DFT results

According to r2SCAN+rVV10, β-TcCl3 (calculated at 600 K) has an a-axis κph within one 100 nm crystallite of 3.5 W/m·K, a lattice thermal conductivity κL of an individual 100 nm crystallite along the b axis of 4.1 W/m·K and a κL ∥ c (within one 100 nm grain) of 0.76 W/m·K. At the r2SCAN+rVV10 level, CsCoScSe3 in Cmcm shows a mass-specific isochoric heat capacity at 298 K of 0.301 J/(g K). According to DFT-r2SCAN, CdGe2O5 in P-1 (at 300 K) has a heat-carrier mean free path (median) of 14 nm, a median speed of heat-carrying phonons of 2.7 km/s and a median lifetime of heat-carrying phonons of 5.2 ps. According to r2SCAN+rVV10, C16H10ClN3O2Zn in P21/m has an averaged Zn self-IFC of 134 N/m, an averaged C self-IFC of 803 N/m, an averaged O self-IFC of 414 N/m, an averaged N self-IFC of 625 N/m, an averaged H self-IFC of 233 N/m and an averaged Cl self-IFC of 65 N/m.